{"formula": "ordered Hg0.5Zn0.5S", "sg": "Cm, no. 8", "case": "uniaxial strain ε = +3% along [010]", "xc": "GGA-PBEsol", "computed band-gap energy [eV]": 0.53}